We ran PET-OMAD-S (machine-learned potential) on InGa2Al3As4Sb2 [Cm] (uniaxial strain ε = +1.5% along [100]) and found that its lowest optical phonon at the zone centre (negative if imaginary) is 36.10 cm⁻¹.
When Sn3SeS [Cmcm] is calculated with GGA-PBEsol, the lowest optical phonon at the zone centre (negative if imaginary) is -55.30 cm⁻¹.
When LaPt4Al3 [R-3m] ((11-20) biaxial strain, ε∥ = +2.25%, ε⊥ = 0) is calculated with GGA-PBEsol, the lowest optical phonon at the zone centre (negative if imaginary) is 58.98 cm⁻¹.
When BaAgGa3 [I4mm] (+0.8% biaxial strain parallel to (001)) is calculated with GGA-PBEsol, the lowest optical phonon at the zone centre (negative if imaginary) is 64.48 cm⁻¹.